Calculated properties

Hf2Si6C7Ge (R3m) by DFT (PBEsol) => atomic volume 12.6 Å³ per atom
In6WO12 (R-3), cell parameters taken from Tl6WO12 by evGW0@PBEsol => theoretical lowest direct bandgap 2.292 eV
Ti4Rh4Bi3As (P-43m) by revTPSS => E_onset (α = 10 μm⁻¹) 1.563 eV, optical reflectivity at a wavelength of 589 nm 63.73 %, refractive index at 589 nm 5.414, extinction coefficient at 589 nm 4.310, refractive index at 193 nm 1.355, extinction coefficient at 193 nm 1.754
SnAu2GeP4 (I-42m) by WC => density of states within about 0.2 eV of the Fermi energy 0.378 states/eV per atom
Pt2RhCoAl4 (Cmmm) by SevenNet-l3i5 (machine-learned potential) => atomic volume 13.7 Å³ per atom
CdPb4SSe4 (I4/m), cell parameters taken from MgPb4SSe4 by HSE06 hybrid DFT => theoretical lowest direct bandgap 1.347 eV
Ru8Si (I4/mmm) by HSE06 hybrid DFT => theoretical energy band gap 0.00 eV
Sr2LuNbO6 (C2/m) by DFT (PBEsol) => transverse sound velocity vt of the polycrystalline aggregate 3.326 km/s, θD from the mean sound velocity 462.4 K